TiV2O5 (C2/c): calculated and measured properties

### Density
| source | value | notes |
|---|---|---|
| experiment | 4.536 g/cm³ | berdesinskiite, from X-ray cell |
| r2SCAN | 4.59 g/cm³ | calculated |
| PBE | 4.53 g/cm³ | calculated |
| r2SCAN+U | 4.54 g/cm³ | calculated |